Calculations on TaCl5 adsorbed on bare W(110) (coverage 0.88 per nm², intact) with r2SCAN+rVV10 (remark: partly dissociated, with a bond stretched by over 18%; at best metastable, as a reacted form is lower in r2SCAN+rVV10) yield a shortest bond from adsorbate Ta to surface W of 2.58 Å, a shortest bond from adsorbate Cl to surface W of 2.52 Å and a largest change in Ta-Cl bond length on adsorption of 0.546 Å.